First-principles data

Compound, Case, Method, Remark, Result
"anatase TiO2(101) after O-to-Cl exchange of 5.2 O atoms/nm² (2 Cl per O removed), starting from the clean surface", "reaction O(surface) + 2 HCl(g) → 2 Cl(surface) + H2O(g), surface area of 1.16 nm² per cell", rev-vdW-DF2//r2SCAN+rVV10, not checked against measurements, mean differential reaction energy over the range from zero to this coverage -0.60 eV; average ΔE of reaction over the coverage range from 3.4 per nm² to the present coverage -0.25 eV
a-Si3N4 slab terminated by NH2 (4.3 nm⁻²) and NH (4.3 nm⁻²), "butyl(dimethylamino)dimethylsilane adsorbed, A = 2.33 nm² per cell", transition-state theory on r2SCAN+rVV10, not checked against measurements; one patch of a glass that a learned potential made; the slab has a lower form, "Arrhenius activation energy for molecular desorption (250 °C) 0.75 eV; log10 A (s⁻¹), molecular desorption, 250 °C 19.2; log10 of the rate coefficient for molecular desorption in s⁻¹ at 150 °C 10.2; log10 of the rate coefficient for molecular desorption in s⁻¹ at 250 °C 12.0; log10 of the rate coefficient for molecular desorption in s⁻¹ at 350 °C 13.1"
one W atom on free-standing monolayer 1T-TiS2 with one S vacancy in the upper face, where it lands from above, r2SCAN+rVV10, -, electrons lost by W according to Bader charge analysis 0.75 e; local magnetic moment on the W atom from Hirshfeld partitioning 0.02 μ_B; net spin moment 1.98 μ_B; shortest W–S interatomic distance 2.20 Å; shortest W–Ti interatomic distance 2.49 Å
baddeleyite-type hafnium dioxide, "interstitial Ta atom (Ta_i), spin state with total moment 1 μB for defect charge +4 and 0 μB for defect charge +3", DD-r2SCAN, "the spin is unsure; an unsure charge correction; the host also self-traps holes; such barriers missed their lab check, and real ones can be far lower", "height of the crossing point above the initial-state minimum in the configuration coordinate diagram, hole capture at q = +3 2.42 eV; Marcus barrier for hole capture in charge state +3 2.46 eV"